According to rev-vdW-DF2, the reaction C2H6* → C2H5* + H* on Si-terminated C49-TiSi2(021) (axes a < c < b) has a dTS(C-H), breaking bond of 1.50 Å, a ν_imag of the transition state (magnitude, slab frozen) of 1211 cm⁻¹, a q_Bader(ads) at the TS of -0.41 e and a zero-point vibrational energy correction to the forward reaction barrier of -0.15 eV.
According to HSEsol, the H_i–V_Zn pair in B4 ZnO (most stable configuration of each charge state) (remark: not checked against measurements) has a charge-state +1 relaxation volume, Fermi level pinned to the valence band edge of 4.2 Å3, a relaxation volume in charge state +1 with the Fermi level at the conduction band minimum of 6.5 Å3, a sensitivity of the defect formation energy to biaxial tensile strain in the (001) plane, charge state +1, electron chemical potential at the VBM of -83 meV/%, a lowest slope of formation energy vs. tensile strain among defect orientations, uniaxial stress along [100], charge +1, Fermi level at the valence band maximum of -24 meV/% and a maximum strain derivative of the defect formation energy over orientations, uniaxial tension along [100], charge state +1, Fermi level at the VBM of -21 meV/%.
According to harmonic transition-state theory on rev-vdW-DF2, CH3NC(CH3)NCH* → CH3NC(CH3)NC* + H* on Al/Rh-terminated RhAl(110) (remark: this method missed its lab check on barriers) has a log10(kf/s⁻¹) at 200 °C of 4.2, a log10(kf/s⁻¹) at 300 °C of 5.8, a log10(kf/s⁻¹) at 400 °C of 6.9 and a log10 of the reverse rate coefficient in s⁻¹ per surface site at 300 °C, for unit coverages of the reacting species of 4.2.
According to ωB97M(2)//PBE0-D3(BJ), the gas-phase reaction MoOF3 → MoOF2 + F has a BDE at 298 K of 451.4 kJ mol⁻¹.
At the ωB97M-V//ωB97X-D3(BJ) level, the gas-phase reaction RhCl(PF3)2 + HCOOH → Rh(HCOO)(PF3)2 + HCl (remark: this method missed its lab check on activation energies; the saddle lies below the separated products) shows an enthalpic barrier at 298 K from infinitely separated reactants along the singlet reaction path of -35.0 kJ mol⁻¹.
According to r²SCAN, an In atom (bonded to 6 O; to 5 O without the defect; 2.97 Å from the defect) at an O vacancy holding two H (charge +2; as one H on metal and a hydroxyl; the missing O was bonded to 1 In and 2 Ga; nearest metals In at 2.0 Å, Ga at 2.2 Å, Ga at 2.2 Å, Ga at 3.2 Å and In at 3.3 Å) in amorphous indium-gallium oxide (1:1 In:Ga) (remark: not checked against measurements; a learned potential made the glass; the structure isn't a minimum in HSE06; without the cell's charged background, about 0.2 eV higher per unit of positive charge; with the core hole its sign may differ) has an initial-state In 1s core-level binding energy shift relative to the In average in the defect-free film of 0.13 eV and an initial-state chemical shift of the In 1s XPS binding energy from the same atom's defect-free value of -0.11 eV.
According to r2SCAN+SOC + Boltzmann transport with a constant mean free path, BaCu (P63/mmc) (r2SCAN structure) (remark: the same calculation in r2SCAN missed its lab check; without dispersion, so weakly bound layers or chains may lie too far apart) has a 295 K Hall concentration (unsigned, from the mean Hall coefficient) of 1.09 ×10²² cm⁻³ and a Hall mobility per nm of mean free path at 295 K of 1.75 cm²/Vs.
According to r²SCAN, Hg_Si in zinc-blende Si0.5Ge0.5 (atomically ordered alloy, global-minimum geometry for each charge state q) (remark: the spin is unsure; not checked against measurements) has a lowest principal elastic dipole moment at charge 0 (positive sign: defect expands the lattice) of 2.9 eV, a P2 (q = 0), elastic dipole tensor eigenvalue with P1 ≤ P2 ≤ P3 (positive for expansion) of 3.9 eV and a largest principal value of the elastic dipole tensor in charge state 0 (positive for lattice expansion) of 10.7 eV.
According to transition-state theory on r2SCAN+rVV10, the reaction O-H* + HfCp2Cl2 → O-Hf(C5H5)2Cl* + HCl (HfCp2Cl2 = dichlorobis(cyclopentadienyl)hafnium) at a full inhibitor layer of acetic acid (bound by AcOH + OH* → C2H3O2* + H2O; 3.4 per nm²), less one molecule per cell, on a-SiO2 slab with 4.1 surface OH per nm² (1.45 nm² surface unit cell, gas-phase pressure of 10 Pa) (remark: not checked against measurements; an unconfirmed saddle; one patch of a glass that a learned potential made; the separated products may be too high; the slab has a lower form; with estimated vibrations) has a log10 of the site-normalized net reaction rate in s⁻¹ at 150 °C, with competing channels neglected of -3.0, a log10 of the site-normalized net reaction rate in s⁻¹ at 250 °C, with competing channels neglected of -2.9 and a log10 of the site-normalized net reaction rate in s⁻¹ at 350 °C, with competing channels neglected of -2.8.
According to r2SCAN+rVV10, Pca2₁ Hf0.5Zr0.5O2 with 6.25% La on cation sites, compensated by vacancies on 1.56% of O sites ((001)-oriented film at +2% epitaxial strain, biaxial, one Hf15Zr15La2O63 special quasirandom structure, uniform switching through the t-phase) (remark: the tetragonal structure is no minimum here, so the path may pass by others) has a volume per cation at the transition state of 35.22 Å3 and a theoretical energy band gap (at the transition state) of 3.95 eV.
According to transition-state theory on optB88-vdW//r2SCAN+rVV10, methoxo(methyl)bis(methylcyclopentadienyl)hafnium adsorbed on a full inhibitor layer of bis(dimethylamino)dimethylsilane (bound by SiMe2(NMe2)2 + H* → SiC4H12N* + C2H7N; 1.7 per nm²) on a-HfO2 slab with 6.7 surface OH per nm² (slab cell with a surface area of 1.19 nm²) (remark: not checked against measurements; one patch of a glass that a learned potential made; with estimated vibrations) has a log10 of the molecular desorption rate constant in s⁻¹ at 150 °C of 8.5, a log10 of the molecular desorption rate constant in s⁻¹ at 250 °C of 10.4 and a log10 of the molecular desorption rate constant in s⁻¹ at 350 °C of 11.8.
According to rev-vdW-DF2, Ni_Al in Al3Ta(110) (Al termination, depth 5.3 Å) (remark: this method missed its lab check on pure metals) has a substitution energy relative to bulk Al and ferromagnetic bulk Ni of 0.22 eV.
At the B2GP-PLYP-D3(BJ)//ωB97X-D3(BJ) level, gaseous Si(NC4H8) (name: (pyrrolidino)silicon) (remark: not checked against measurements) shows a vertical ionization energy of 6.30 eV and an adiabatic IE of 6.19 eV.
At the GGA-PBEsol level, Si-doped tetragonal ZrO2 (P42/nmc) with 6.25% of the cation sites substituted (Zr30Si2O64 SQS supercell, one configuration, matched to the polar phase's (111) plane at +2% biaxial strain, own lowest-energy orientation) (remark: the same calculation in r2SCAN+rVV10 missed its lab check; the tetragonal cell is distorted, and is tetragonal only on average) shows an average low-frequency dielectric constant at constant strain of 31.1, an out-of-plane static permittivity at fixed strain, fourfold axis about 55° from the film normal of 26.3, a minimum principal value of the static relative permittivity tensor at fixed strain of 22.8, an intermediate principal component of the static permittivity tensor (clamped) of 30.4 and an ε_max^S (static, largest principal value) of 40.1.
According to r2SCAN+rVV10, the clean (111) surface of aluminum with adsorbed N,N-dimethyltrimethylsilylamine (associative (non-dissociative) adsorption at 0.91 nm⁻²) (remark: some Bader basins are ill defined) has a sum of the net atomic Bader charges over the adsorbate of -0.15 e.
According to LAK on r2SCAN geometries, InGaZnO4 (R3m) with Zr on 25% of the Ga sites (3.1×10²¹ cm⁻³) (crystal with Ga and Zn in separate layers, periodic array of neutral dopants, at the undoped r2SCAN lattice, no spin-orbit coupling) (remark: the same calculation in HSE06 missed its lab check) has a theoretical dopant-induced band-gap change ΔEg between host-derived band edges of 0.247 eV.
According to harmonic transition-state theory on rev-vdW-DF2, *CHCCHCHCC → *CCCHCHCC + *H over Mo(111) (remark: this method missed its lab check on barriers) has a log10(kf/s⁻¹) at 200 °C of 8.5, a log10(kf/s⁻¹) at 300 °C of 9.3, a log10(kf/s⁻¹) at 400 °C of 10.0 and a log10 of the reverse rate coefficient in s⁻¹ per surface site at 300 °C, for unit coverages of the reacting species of 6.3.
At the LAK on r2SCAN geometries level, an In atom (bonded to 5 O; to 6 O without the defect; 2.56 Å from the defect) at an O vacancy (charge 0; the missing O was bonded to 4 In; nearest metals In at 1.9 Å, In at 2.0 Å, In at 2.6 Å, In at 2.6 Å and In at 3.6 Å) in amorphous oxide with a metal composition of In:Ga:Zn = 3:1:1 (remark: such values missed their lab check, which had only other elements; a learned potential made the glass) shows a ¹¹⁵In quadrupolar coupling constant C_Q of 224 MHz.
According to HSE06 on r2SCAN geometries, an O atom (bonded to 3 In and 1 Ga at 2.13 to 2.38 Å) in amorphous In-Ga-Zn oxide (In:Ga:Zn = 3:1:2) (defect-free, quenched sample 2) (remark: such values missed their lab check; a learned potential made the glass) has a ¹⁷O C_Q of 3.60 MHz.
According to rev-vdW-DF2//r2SCAN+rVV10, the reaction [C5H4N]* + Ru(EtCp)(dmpd) → dmpd* + [C5H4N]Ru(EtCp)* (Ru(EtCp)(dmpd) = (2,4-dimethylpentadienyl)(ethylcyclopentadienyl)ruthenium) at a full inhibitor layer of pyridine (bound by pyridine → C5H4N* + ½ H2; 4.5 per nm²) on clean TiN (100) facet (slab cell with a surface area of 1.78 nm²) (remark: not checked against measurements; from a constrained structure, not a true saddle) has an energy of the transition state with respect to the separated reactants of 6.97 eV and an activation barrier relative to the adsorbed state of 7.52 eV.
At the ωB97X-D3(BJ) level, the transition state of the gas-phase silylation MoH2Cp2 + SiH2Cl2 → MoH(SiHCl2)Cp2 + H2 (on the S = 0 spin surface) shows a breaking Mo–H bond length of 2.42 Å, a Mo-H Mayer bond order (breaking bond) of 0.12, a breaking H–Si bond length of 2.71 Å, a H-Si Mayer bond order (breaking bond) of 0.00, a d(Mo–Si) of the forming bond of 2.45 Å and a Mayer bond order of the incipient Mo···Si bond of 0.93.
At the r2SCAN+rVV10 level, a neutral N atom on Si's site in (0001)-oriented 4H-SiC with its surface capped by H atoms (lateral cell size 0.98 nm²) (remark: the dopant has lost some of that site's bonds) shows a mean length of the N atom's bonds to the host (in the fifth atomic layer) of 1.58 Å.
At the r2SCAN+rVV10//rev-vdW-DF2 level, the reaction Ru(Me-amd)2(CO)2* + O* → Ru(CH3NC(CH3)NCH2)(Me-amd)(CO)2* + OH* on Ru(10-11) (Me-amd: N,N'-dimethylacetamidinate) (remark: the same calculation in rev-vdW-DF2 missed its lab check; a lower path, on which other bonds change too, may exist) shows an activation energy Ea (reference: reactants adsorbed separately) of 1.47 eV.
At the r2SCAN-D4/SMD//B3LYP-D4 with 12 explicit outer waters level, the dissociation of HNO2 into H⁺ and NO2⁻ in aqueous solution (ligand, in any protonation state: nitrite) (remark: the method's mean absolute error on like measurements is 2.0 log units) shows a pK_a at 25 °C of 0.8.
At the LAK on r2SCAN geometries level, a Zn atom (bonded to 4 O; to 5 O without the defect; 2.53 Å from the defect) at an O vacancy holding one H (charge -1; as H on metal; the missing O was bonded to 1 In, 1 Ga and 1 Zn; nearest metals Ga at 1.7 Å, In at 2.1 Å, Zn at 2.5 Å, Ga at 2.9 Å and Ga at 3.1 Å) in amorphous oxide with a metal composition of In:Ga:Zn = 1:2:1 (remark: such values missed their lab check; a learned potential made the glass; it may ionize in a larger cell; metals trap two of the electrons, and in HSE06 such forms are almost never as stable as charge +1) shows a nuclear quadrupole coupling constant C_Q of ⁶⁷Zn of -32.0 MHz.
At the harmonic transition-state theory on rev-vdW-DF2 level, the reaction Al(Cp)* → Al* + (Cp)* on Al-terminated θ-CuAl2(001) precovered with 10.9 Al per nm² (lateral cell area: 1.46 nm²) (remark: this method missed its lab check on clean surfaces' barriers; an adsorbed state may be short-lived) shows a log10 of the reverse rate coefficient in s⁻¹ per surface site at 300 °C, for unit coverages of the reacting species of 5.7.
At the LDA level, a stack of WS2, MoS2 and WS2 (bottom to top) in AbA CaC AcA stacking (sites lettered from the bottom, anions in capitals, strained to a common lattice) (remark: not checked against measurements) shows a lattice parameter of 3.127 Å, a potential step (top vacuum minus bottom vacuum) of 80.6 mV and a vertical electric polarisation P_2D (upwards taken as positive) of 0.714 pC/m.
At the LC-ωPBE-D3(BJ)/SMD//B3LYP-D4 level, the aqueous cleavage of the B-F bond of [B(OH)3-F]⁻ by acid hydrolysis with H3O⁺ (3 further explicit waters, etchant at 1 mol/L, dissociative path) (remark: this method missed its lab check; the change with temperature is unreliable) shows a log₁₀(k_TST/s⁻¹) per bond (80 °C, [etchant] = 1 M) of 6.0 and a log₁₀(k_TST/s⁻¹) per bond (160 °C, [etchant] = 1 M) of 5.5.
According to optB88-vdW//rev-vdW-DF2, NH3* + I* → NH2* + HI* on Ru/Si-terminated CsCl-type RuSi(110) (remark: the same calculation in rev-vdW-DF2 missed its lab check) has an activation energy Ea (reference: reactants adsorbed separately) of 1.85 eV.
According to r2SCAN+rVV10 on rev-vdW-DF2 geometries, an ordered monolayer of the thiol C2H6S (R-SH → RS* + ½ H2, R = ethyl) on clean Ta(110) (coverage 3.72 molecules nm⁻², 2 per surface cell) (remark: this kind of calculation missed its lab check; such changes were mostly too negative) has a work function change upon coating of -2.30 eV.
At the ωB97X-D3(BJ) level, gaseous WO2F (name: fluorodioxotungsten) shows an ω_harm (mode 1 of 6, numbered by increasing wavenumber) of 114 cm⁻¹, an ω_harm (mode 2 of 6, numbered by increasing wavenumber) of 210 cm⁻¹, an ω_harm (mode 3 of 6, numbered by increasing wavenumber) of 337 cm⁻¹, an ω_harm (mode 4 of 6, numbered by increasing wavenumber) of 689 cm⁻¹, an ω_harm (mode 5 of 6, numbered by increasing wavenumber) of 1024 cm⁻¹ and an ω_harm (mode 6 of 6, numbered by increasing wavenumber) of 1081 cm⁻¹.
According to ωB97M-V/C-PCM//B3LYP-D4, the aqueous cleavage of the Ge-S bond of Ge(OH)3-SGeH3 (a cluster model of sulfur-passivated germanium) by F⁻ (3 extra explicit H2O, [etchant] = 1 M, associative pathway) (remark: this method missed its lab check) has a Δ‡G at 25 °C (greatest increase from the reactants or any preceding local minimum) of 26.2 kJ mol⁻¹ and a log₁₀(k_TST/s⁻¹) per bond (25 °C, [etchant] = 1 M) of 8.2.